Relaxed structures from a DFT study of Cd on Ga's site at the threading mixed (a+c) dislocation in GaN (P63mc)

They can include metastable forms and reference structures, such as a clean host or a free molecule. Learned potentials proposed many of the starting structures, and made any amorphous part.

The defect in the dipole's cell (CdGa335N336, net moment 1 μB), relaxed in r2SCAN:
672
Lattice="19.2073 -19.3712 2.4399 18.9034 19.3712 -3.2153 0 0 10.3674" pbc="T T T"
N 21.715 9.214 -1.769
N 16.97 11.992 -1.835
N 23.345 11.994 -1.783
N 20.182 11.982 -1.737
N 15.522 14.841 -1.711
N 18.757 14.766 -1.614
N 21.94 14.761 -1.614
Ga 28.041 7.45 -1.511
Ga 13.685 10.16 -1.547
Ga 15.299 7.288 -1.376
Ga 26.453 10.163 -1.37
N 20.646 17.536 -1.401
N 17.472 17.572 -1.391
Ga 16.901 10.113 -1.258
Ga 15.36 12.941 -1.269
Ga 24.913 7.425 -1.203
Ga 23.304 10.158 -1.173
Ga 24.946 12.915 -1.177
Ga 26.617 4.72 -1.135
Ga 18.55 7.348 -1.136
Ga 21.759 7.387 -1.084
Ga 20.122 10.13 -1.135
Ga 18.59 12.894 -1.096
Ga 21.786 12.905 -1.071
Ga 20.333 4.612 -0.918
Ga 23.506 4.649 -0.946
Ga 17.188 15.698 -0.943
Ga 20.384 15.672 -0.907
Ga 28.59 2.095 -0.806
Ga 25.448 1.921 -0.714
Ga 19.101 18.453 -0.678
Ga 35.359 0.994 -0.594
Ga 32.212 1.272 -0.6
Ga 19.135 1.823 -0.634
Ga 22.293 1.867 -0.648
Ga 30.321 -0.495 -0.501
Ga 24.2 -0.885 -0.356
Ga 27.326 -0.783 -0.378
N 32.568 4.785 -0.373
N 7.083 4.64 -0.277
Ga 12.85 0.538 -0.128
Ga 34.172 3.792 -0.105
N 10.358 4.574 -0.109
N 8.862 7.391 -0.066
Ga 9.886 0.841 0.035
Ga 6.74 0.913 0.048
Ga 29.334 -3.433 0.105
Ga 3.58 0.921 0.068
N 10.525 10.196 0.09
N 12.122 7.318 0.223
Ga 16.785 -3.799 0.308
Ga 5.449 3.696 0.27
Ga 8.658 3.664 0.335
N 29.552 4.803 0.261
N 31.403 -4.31 0.383
N 13.725 4.403 0.409
N 27.98 7.473 0.429
N 13.738 10.154 0.428
Ga 7.21 6.468 0.452
Ga 11.93 3.574 0.561
Ga 10.429 6.411 0.641
N 15.335 7.274 0.597
N 26.407 10.184 0.574
Ga 31.311 -6.289 0.747
N 12.202 -4.773 0.723
Ga 31.187 4.086 0.712
N 24.891 7.42 0.743
N 16.926 10.118 0.709
N 15.399 12.962 0.702
Ga 15.395 -6.587 0.827
N 26.591 4.694 0.807
N 18.568 7.328 0.827
N 20.121 10.133 0.822
N 23.282 10.167 0.777
N 24.9 12.947 0.771
N 10.643 -7.437 0.882
N 17.127 4.501 0.924
Ga 29.605 6.608 0.88
N 21.76 7.375 0.87
Ga 12.084 9.198 0.87
N 18.589 12.915 0.864
N 21.76 12.928 0.882
N 20.359 4.581 1.042
N 23.518 4.625 1.005
Ga 13.676 6.285 1.023
N 17.177 15.728 1.018
N 20.349 15.706 1.048
N 33.504 -1.647 1.073
N 28.644 2.015 1.144
Ga 28.02 9.275 1.059
Ga 13.736 12.002 1.102
N 7.554 -7.388 1.238
Ga 13.843 -4.061 1.181
N 25.483 1.883 1.244
Ga 15.289 9.159 1.203
Ga 12.276 -6.584 1.332
N 9.229 -4.667 1.269
Ga 33.145 -3.53 1.321
N 32.245 1.342 1.339
N 16.006 1.638 1.345
N 19.162 1.78 1.325
N 22.324 1.835 1.309
Ga 26.502 6.535 1.31
Ga 24.882 9.25 1.343
N 19.059 18.495 1.277
N 30.299 -0.512 1.421
N 35.37 1.032 1.364
Ga 28.191 3.842 1.398
Ga 16.956 6.394 1.407
Ga 18.518 9.194 1.416
Ga 16.955 11.971 1.385
Ga 10.693 -9.24 1.498
N 6.169 -4.608 1.505
Ga 20.191 6.448 1.549
Ga 23.371 6.48 1.516
Ga 21.722 9.223 1.462
Ga 20.172 11.972 1.49
Ga 23.349 11.991 1.451
Ga 15.519 14.793 1.469
N 11.203 -1.986 1.563
N 21.068 -0.964 1.641
N 24.223 -0.921 1.597
N 27.344 -0.827 1.567
Ga 15.597 3.511 1.579
Ga 18.741 14.741 1.602
Ga 21.924 14.745 1.614
N 8.064 -1.85 1.689
N 14.76 -1.366 1.698
N 17.895 -1.057 1.711
Ga 18.806 3.651 1.737
Ga 25.131 3.739 1.67
Ga 9.167 -6.505 1.781
Ga 10.833 -3.823 1.849
N 4.907 -1.832 1.774
Ga 35.16 -0.85 1.796
N 12.831 0.568 1.801
Ga 21.993 3.698 1.759
N 34.144 3.869 1.828
Ga 17.451 17.539 1.833
Ga 20.62 17.514 1.825
N 23.005 -3.711 1.911
N 26.19 -3.671 1.919
Ga 32.112 -0.579 1.909
N 19.858 -3.75 2.002
N 29.367 -3.501 1.997
N 3.602 0.943 2.022
N 6.763 0.939 2.002
N 9.9 0.882 1.986
Ga 23.959 0.953 2.021
Ga 27.142 1.051 1.963
Ga 30.36 1.486 2.021
N 23.074 -14.724 2.13
N 24.807 -6.464 2.137
Ga 7.774 -3.708 2.14
Ga 17.664 0.83 2.094
Ga 20.798 0.91 2.062
Ga 33.856 2.016 2.145
N 19.907 -14.717 2.201
N 24.828 -11.971 2.248
N 23.265 -9.228 2.247
N 21.615 -6.49 2.169
N 16.763 -3.883 2.244
Ga 14.653 0.577 2.244
N 5.472 3.718 2.227
N 21.631 -11.98 2.269
N 26.484 -9.202 2.303
N 28.055 -6.41 2.276
Ga 4.645 -3.691 2.269
Ga 25.86 -1.788 2.327
Ga 29.021 -1.631 2.293
N 8.688 3.698 2.298
N 16.788 -14.653 2.395
N 18.475 -11.968 2.434
N 20.09 -9.248 2.351
N 18.468 -6.54 2.361
Ga 19.544 -1.884 2.422
Ga 22.7 -1.839 2.353
Ga 12.879 -1.401 2.403
Ga 9.711 -1.003 2.388
N 7.229 6.482 2.412
Ga 16.386 -2.036 2.524
Ga 3.361 -0.923 2.509
Ga 6.53 -0.93 2.461
N 11.963 3.596 2.518
N 31.063 3.76 2.526
Ga 19.623 -18.446 2.551
N 16.935 -9.257 2.615
Ga 24.636 -4.587 2.622
N 10.464 6.427 2.608
Ga 21.482 -15.681 2.736
N 31.382 -6.351 2.727
Ga 21.473 -4.625 2.666
Ga 27.88 -4.504 2.697
Ga 11.566 1.7 2.715
Ga 8.39 1.818 2.73
Ga 5.22 1.85 2.722
N 15.335 -11.935 2.754
Ga 23.231 -7.373 2.822
N 15.337 -6.56 2.766
Ga 18.379 -4.685 2.845
Ga 2.055 1.848 2.751
N 29.544 6.541 2.818
N 12.119 9.192 2.843
Ga 18.346 -15.667 2.853
Ga 20.065 -12.916 2.945
Ga 23.224 -12.907 2.853
Ga 21.695 -10.154 2.931
Ga 24.872 -10.126 2.9
Ga 20.083 -7.411 2.938
Ga 26.437 -7.329 2.868
Ga 7.101 4.611 2.945
Ga 32.671 4.684 2.874
Ga 28.082 -10.117 3.026
N 13.786 -9.24 3.009
N 13.724 -3.778 2.999
N 13.738 6.294 3.001
N 27.971 9.244 3
Ga 18.55 -10.162 3.115
Ga 29.676 -7.287 3.127
Ga 10.362 4.53 3.103
N 13.738 12.053 3.062
Ga 16.94 -12.882 3.183
N 12.203 -11.893 3.199
Ga 16.964 -7.441 3.228
Ga 8.845 7.371 3.151
N 15.316 9.165 3.173
N 12.213 -6.527 3.271
Ga 15.313 -4.722 3.322
N 33.186 -3.547 3.294
N 28.095 3.744 3.338
N 26.447 6.489 3.253
N 24.854 9.232 3.289
Ga 10.473 10.171 3.306
Ga 15.412 -10.143 3.446
N 10.636 -9.206 3.439
N 16.982 6.376 3.372
Ga 12.081 7.295 3.433
N 18.531 9.193 3.378
N 21.716 9.213 3.415
N 16.968 11.994 3.352
N 20.183 11.981 3.447
N 23.346 11.993 3.401
Ga 31.585 -4.594 3.528
N 15.539 3.519 3.519
Ga 29.696 4.747 3.506
N 20.182 6.426 3.506
N 23.338 6.448 3.467
N 15.55 14.844 3.451
Ga 13.83 -12.8 3.597
N 25.066 3.684 3.616
Ga 13.761 4.416 3.645
N 18.774 14.763 3.564
N 21.946 14.76 3.568
Ga 13.838 -7.445 3.667
N 9.107 -6.463 3.724
N 35.12 -0.821 3.748
N 18.766 3.62 3.696
N 21.944 3.656 3.712
Ga 28.041 7.45 3.673
Ga 13.685 10.154 3.653
N 10.737 -3.739 3.784
N 32.092 -0.587 3.847
Ga 15.3 7.285 3.81
Ga 26.453 10.162 3.813
N 20.649 17.537 3.781
N 17.478 17.577 3.795
Ga 12.265 -10.106 3.868
N 27.08 0.984 3.922
Ga 16.901 10.113 3.928
Ga 15.35 12.937 3.919
Ga 12.351 -4.728 3.969
N 17.615 0.788 4.044
N 20.744 0.861 4.015
N 23.897 0.899 3.977
N 30.293 1.347 3.959
Ga 26.617 4.717 4.049
Ga 18.55 7.347 4.048
Ga 24.913 7.424 3.981
Ga 20.122 10.129 4.049
Ga 23.305 10.157 4.011
Ga 24.946 12.915 4.007
Ga 10.71 -7.417 4.127
N 7.707 -3.658 4.085
N 33.844 2.087 4.094
Ga 17.083 4.553 4.138
Ga 21.759 7.387 4.1
Ga 18.592 12.892 4.09
Ga 21.788 12.904 4.113
N 4.593 -3.651 4.22
N 28.957 -1.755 4.247
N 14.615 0.548 4.177
Ga 23.507 4.648 4.237
N 22.646 -1.891 4.307
N 25.808 -1.845 4.282
Ga 33.474 -1.742 4.279
N 12.824 -1.327 4.339
N 9.651 -0.951 4.347
Ga 20.333 4.612 4.266
Ga 17.238 15.702 4.256
Ga 20.397 15.672 4.279
N 19.491 -1.94 4.377
N 6.471 -0.883 4.416
Ga 28.591 2.087 4.378
N 19.641 -18.42 4.507
Ga 7.581 -7.387 4.48
Ga 9.26 -4.692 4.513
N 16.383 -2.116 4.474
N 3.31 -0.881 4.463
Ga 19.135 1.823 4.55
Ga 22.293 1.867 4.535
Ga 25.449 1.917 4.469
Ga 19.112 18.458 4.509
N 21.418 -4.668 4.616
N 24.597 -4.627 4.579
Ga 35.345 0.977 4.58
Ga 32.205 1.253 4.583
Ga 15.984 1.714 4.568
N 21.497 -15.661 4.689
Ga 6.164 -4.623 4.74
N 27.84 -4.566 4.66
Ga 30.309 -0.526 4.681
N 11.502 1.784 4.673
N 2.006 1.889 4.704
N 5.175 1.89 4.676
N 8.35 1.866 4.686
N 18.347 -15.64 4.802
N 23.23 -12.894 4.807
N 23.203 -7.393 4.776
N 26.427 -7.354 4.83
N 18.299 -4.744 4.789
Ga 11.151 -2.073 4.797
Ga 24.2 -0.887 4.826
Ga 27.334 -0.804 4.795
N 32.569 4.784 4.809
N 20.054 -12.902 4.894
N 21.676 -10.154 4.881
N 24.872 -10.128 4.857
N 20.034 -7.433 4.885
Ga 8.034 -1.883 4.916
Ga 14.732 -1.284 4.936
Ga 17.875 -0.995 4.933
Ga 21.044 -0.926 4.868
N 7.081 4.636 4.907
N 28.097 -10.13 4.991
Ga 4.88 -1.853 5.003
N 16.909 -12.862 5.124
N 18.513 -10.164 5.059
N 29.685 -7.333 5.089
Ga 22.981 -3.679 5.139
Ga 26.165 -3.637 5.138
Ga 12.85 0.538 5.056
Ga 34.169 3.784 5.076
N 10.357 4.572 5.074
N 8.856 7.383 5.118
N 16.894 -7.473 5.171
Ga 19.845 -3.711 5.235
Ga 9.886 0.841 5.218
Ga 6.739 0.912 5.232
Ga 18.106 -17.502 5.267
N 15.194 -4.814 5.259
N 31.151 -4.479 5.33
Ga 29.39 -3.556 5.289
Ga 3.577 0.92 5.251
N 10.505 10.172 5.279
Ga 19.957 -14.754 5.436
Ga 23.109 -14.752 5.359
N 15.355 -10.162 5.387
Ga 21.612 -6.464 5.401
Ga 24.785 -6.436 5.363
N 29.551 4.805 5.445
N 12.121 7.315 5.407
N 13.762 -12.844 5.536
Ga 21.66 -11.992 5.502
Ga 24.836 -11.98 5.474
Ga 23.269 -9.218 5.477
Ga 26.466 -9.198 5.524
Ga 28.006 -6.389 5.491
Ga 16.784 -3.8 5.491
Ga 5.447 3.695 5.454
Ga 8.658 3.663 5.519
Ga 16.86 -14.706 5.636
Ga 20.115 -9.24 5.588
N 13.763 -7.481 5.607
Ga 18.489 -6.511 5.602
N 13.727 4.401 5.594
Ga 7.207 6.464 5.637
N 27.979 7.473 5.613
N 13.735 10.158 5.621
Ga 18.526 -11.987 5.673
Ga 11.931 3.573 5.745
N 12.202 -10.137 5.807
Ga 10.428 6.41 5.825
N 15.334 7.275 5.782
N 26.407 10.185 5.757
Ga 16.982 -9.268 5.857
Ga 31.242 -6.365 5.932
N 12.202 -4.773 5.907
Ga 31.187 4.09 5.894
N 24.891 7.42 5.926
N 16.924 10.12 5.893
N 15.383 12.973 5.883
Ga 15.4 -11.973 5.995
Ga 15.394 -6.588 6.011
N 26.59 4.695 5.99
N 18.567 7.33 6.011
N 20.12 10.133 6.005
N 23.281 10.167 5.961
N 18.585 12.916 6.049
N 24.9 12.947 5.955
N 10.643 -7.437 6.066
N 17.126 4.502 6.108
Ga 29.605 6.61 6.064
N 21.76 7.376 6.054
Ga 12.082 9.2 6.05
N 21.759 12.928 6.066
N 33.52 -1.615 6.244
N 20.358 4.581 6.226
N 23.516 4.627 6.188
Ga 13.676 6.286 6.207
Ga 28.019 9.276 6.243
N 17.19 15.728 6.209
N 20.354 15.706 6.233
Ga 13.843 -9.27 6.253
N 28.643 2.018 6.328
Ga 13.679 12.053 6.263
Ga 12.272 -11.932 6.442
N 7.555 -7.388 6.422
Ga 13.843 -4.061 6.365
N 25.477 1.888 6.426
Ga 15.282 9.166 6.384
Ga 12.276 -6.584 6.515
N 9.23 -4.667 6.452
N 35.375 1.05 6.539
N 32.245 1.341 6.522
N 16.006 1.638 6.529
N 19.161 1.78 6.509
N 22.321 1.836 6.492
Ga 26.501 6.537 6.493
Ga 24.881 9.25 6.526
N 19.068 18.498 6.461
N 30.293 -0.516 6.607
Ga 28.191 3.845 6.58
Ga 16.954 6.396 6.59
Ga 18.515 9.196 6.6
Ga 21.721 9.224 6.645
Ga 16.94 11.976 6.563
Ga 23.348 11.99 6.635
Ga 10.693 -9.24 6.681
N 6.171 -4.609 6.688
Ga 33.416 -3.441 6.7
N 11.203 -1.986 6.746
N 27.321 -0.812 6.741
Ga 20.19 6.449 6.732
Ga 23.37 6.482 6.7
Ga 20.169 11.972 6.673
Ga 15.518 14.788 6.699
N 21.064 -0.964 6.825
N 24.215 -0.918 6.781
Ga 15.594 3.512 6.762
Ga 18.746 14.74 6.794
Ga 21.927 14.744 6.8
N 8.065 -1.85 6.873
N 14.759 -1.366 6.881
N 17.893 -1.057 6.895
Ga 18.805 3.651 6.921
Ga 21.992 3.699 6.942
Ga 25.129 3.742 6.853
Ga 9.167 -6.505 6.965
Ga 10.834 -3.823 7.033
N 4.909 -1.832 6.958
Ga 35.188 -0.815 6.986
N 12.831 0.569 6.985
N 34.144 3.872 7.01
Ga 17.46 17.542 7.018
Ga 20.624 17.514 7.01
N 22.993 -3.71 7.094
N 26.157 -3.666 7.098
Ga 32.107 -0.569 7.1
Ga 27.133 1.061 7.141
N 18.055 -17.456 7.22
N 19.854 -3.75 7.186
N 29.263 -3.459 7.196
N 3.604 0.944 7.206
N 6.764 0.94 7.186
N 9.9 0.883 7.17
Ga 20.796 0.911 7.245
Ga 23.956 0.955 7.204
Ga 30.359 1.493 7.202
N 23.073 -14.726 7.313
N 24.8 -6.464 7.322
Ga 7.776 -3.708 7.324
Ga 17.663 0.831 7.278
Ga 33.856 2.02 7.33
N 19.904 -14.721 7.385
N 24.826 -11.973 7.432
N 23.262 -9.23 7.431
N 21.612 -6.49 7.353
N 16.761 -3.883 7.428
Ga 14.652 0.577 7.428
N 5.473 3.72 7.412
N 21.629 -11.982 7.453
N 20.088 -9.25 7.535
N 26.479 -9.206 7.486
N 18.466 -6.54 7.545
N 28.041 -6.404 7.458
Ga 4.649 -3.691 7.453
Ga 22.694 -1.839 7.537
Ga 25.847 -1.784 7.508
Ga 28.973 -1.605 7.461
N 8.689 3.7 7.481
N 16.785 -14.657 7.579
N 18.474 -11.97 7.617
Ga 19.542 -1.884 7.606
Ga 12.879 -1.401 7.587
Ga 9.711 -1.002 7.572
Ga 6.531 -0.929 7.645
N 7.232 6.488 7.597
Ga 19.619 -18.448 7.734
Ga 16.385 -2.036 7.708
Ga 3.365 -0.921 7.693
N 11.963 3.598 7.703
N 31.064 3.763 7.707
N 16.934 -9.258 7.799
Ga 21.467 -4.625 7.85
Ga 24.617 -4.588 7.804
N 10.465 6.431 7.792
Ga 21.48 -15.683 7.919
N 15.335 -11.936 7.937
N 15.336 -6.56 7.95
N 31.331 -6.439 7.868
Ga 27.818 -4.496 7.875
Ga 11.566 1.701 7.899
Ga 8.39 1.819 7.914
Ga 2.058 1.851 7.935
Ga 5.221 1.852 7.906
Ga 18.341 -15.673 8.035
Ga 23.222 -12.908 8.037
Ga 23.227 -7.375 8.005
Ga 26.433 -7.33 8.049
Ga 18.376 -4.686 8.029
N 29.544 6.542 8.002
N 12.12 9.199 8.025
Ga 20.063 -12.918 8.129
Ga 21.692 -10.155 8.114
Ga 24.869 -10.128 8.083
Ga 20.081 -7.413 8.122
Ga 7.103 4.615 8.129
Ga 32.672 4.685 8.058
Ga 28.073 -10.128 8.213
N 13.786 -9.24 8.193
N 13.723 -3.778 8.183
N 13.736 6.297 8.185
N 27.971 9.244 8.184
N 13.739 12.066 8.248
Ga 18.549 -10.164 8.299
Ga 29.676 -7.303 8.31
Cd 31.113 -4.223 8.267
Ga 10.362 4.533 8.287
Ga 8.851 7.381 8.336
Ga 16.938 -12.885 8.366
N 12.204 -11.894 8.383
Ga 16.964 -7.441 8.412
N 26.447 6.491 8.437
N 15.316 9.168 8.356
N 12.213 -6.527 8.455
Ga 15.312 -4.722 8.506
N 28.095 3.749 8.519
N 24.854 9.233 8.473
Ga 10.491 10.2 8.488
Ga 15.412 -10.143 8.63
N 10.636 -9.206 8.622
N 33.272 -3.451 8.591
N 16.981 6.378 8.556
Ga 12.08 7.3 8.616
N 18.531 9.193 8.561
N 15.538 3.52 8.702
Ga 29.697 4.749 8.69
N 20.181 6.426 8.689
N 23.338 6.449 8.65
Ga 13.831 -12.8 8.78
N 25.066 3.686 8.8
Ga 13.759 4.418 8.828
Ga 13.838 -7.445 8.851
N 9.107 -6.463 8.908
N 35.152 -0.782 8.933
N 18.765 3.62 8.879
N 21.944 3.656 8.896
N 10.737 -3.739 8.968
N 32.104 -0.564 9.031
Ga 12.265 -10.106 9.052
N 27.079 0.992 9.103
N 30.296 1.366 9.141
Ga 12.35 -4.728 9.153
N 17.615 0.789 9.227
N 20.745 0.861 9.199
N 23.898 0.901 9.161
Ga 10.71 -7.417 9.311
N 7.708 -3.658 9.269
N 33.854 2.098 9.279
Ga 17.082 4.553 9.321
N 4.595 -3.651 9.404
N 28.96 -1.709 9.43
N 14.615 0.549 9.361
N 22.649 -1.891 9.491
N 25.815 -1.839 9.466
Ga 33.513 -1.688 9.486
N 12.824 -1.326 9.523
N 9.651 -0.95 9.531
N 19.492 -1.939 9.561
N 3.313 -0.88 9.646
N 6.473 -0.883 9.6
N 19.643 -18.417 9.69
Ga 7.581 -7.387 9.663
Ga 9.26 -4.692 9.697
N 16.383 -2.115 9.658
N 21.421 -4.667 9.801
N 24.606 -4.623 9.764
N 27.866 -4.548 9.844
Ga 15.983 1.714 9.751
N 21.499 -15.659 9.872
Ga 6.165 -4.624 9.925
N 11.502 1.784 9.857
N 2.01 1.891 9.888
N 5.177 1.891 9.86
N 8.351 1.866 9.87
N 18.348 -15.635 9.984
N 23.232 -12.891 9.991
N 24.877 -10.123 10.042
N 23.209 -7.39 9.96
N 26.443 -7.342 10.015
N 18.3 -4.744 9.973
Ga 11.152 -2.073 9.98
N 20.056 -12.9 10.078
N 21.678 -10.152 10.065
N 20.036 -7.433 10.069
Ga 8.034 -1.883 10.1
Ga 14.732 -1.284 10.12
Ga 17.875 -0.995 10.117
Ga 21.045 -0.925 10.052
N 18.514 -10.163 10.243
N 28.108 -10.112 10.18
Ga 4.881 -1.854 10.187
N 16.909 -12.86 10.307
N 29.729 -7.273 10.296
Ga 22.984 -3.677 10.324
Ga 26.166 -3.628 10.33
N 16.895 -7.473 10.354
N 15.195 -4.814 10.443
Ga 19.847 -3.711 10.419
Ga 18.111 -17.493 10.452
Ga 23.11 -14.75 10.543
Ga 24.792 -6.434 10.547
Ga 19.959 -14.751 10.62
N 15.355 -10.161 10.571
Ga 21.615 -6.463 10.585
N 13.762 -12.843 10.72
Ga 21.661 -11.99 10.686
Ga 24.839 -11.976 10.658
Ga 23.272 -9.216 10.661
Ga 26.471 -9.189 10.709
Ga 28.023 -6.373 10.678
Ga 16.86 -14.704 10.819
Ga 20.117 -9.239 10.772
N 13.763 -7.48 10.791
Ga 18.49 -6.511 10.786
Ga 18.526 -11.986 10.857
N 12.203 -10.136 10.991
Ga 16.982 -9.267 11.041
Ga 15.4 -11.972 11.179
Ga 13.843 -9.27 11.437
Ga 12.272 -11.931 11.626
N 18.065 -17.445 12.405
